According to AM05, Zn incorporated on the Si sublattice (site 4 of 4) in Hf1 Ir2 Si4 Ti1 [Pm] (under +2% of biaxial strain in the (001) plane (on the ordered crystal's own axes), 6.25% Zn) has a density of states within about 0.4 eV of the Fermi level of 0.522 states/eV per atom.